Simulation summary

[LDA on r2SCAN+rVV10 geometries] slab model of the tetragonal ZrO₂ (110) surface (P42/nmc, free-standing, 6 cation layers), planes indexed using lattice constants 3.6, 3.6, 5.2 Å, surface oxygen replaced by NH, 1 on each face of the 26 Å² cell (remark: not checked against measurements; the bare film is only metastable; it may have no barrier to the lower form; only metastable): energy change from the bare film (per O replaced by NH, taking up NH3 and giving off H2O, negative if favorable) = 0.887 eV
[PBEsol on r2SCAN+rVV10 geometries] slab model of the tetragonal HfO₂ (001) surface (P42/nmc, free-standing, 4 cation layers), indices based on a 3.6 × 3.6 × 5.2 Å unit cell, F substituted for 2 O per 25 Å² on each face, 2 F per O removed (remark: not checked against measurements; the film left that phase as it relaxed, and what it became depends on the search; the bare film is only metastable): energy change from the bare film (per O replaced by 2 F, taking up HF and giving off H2O, negative if favorable) = -2.196 eV
[one-shot HSE06 on r2SCAN+rVV10 orbitals and geometries] unsupported (001) nanosheet comprising 3 cationic layers of orthorhombic Pca21-Hf₀.₅Zr₀.₅O₂, polarization along c, alternating Hf and Zr planes, 1 F⁻ adsorbed on the positive surface and as many O replaced by F on the negative surface per 26 Å² cell (remark: not checked against measurements; the bare film is only metastable): energy change from the bare film (per pair of charges put on the faces, taking up HF and giving off H2O, negative if favorable) = -3.873 eV, change in ionisation energy from the bare film (from the bulk band edge, mean of both faces) = -0.01 eV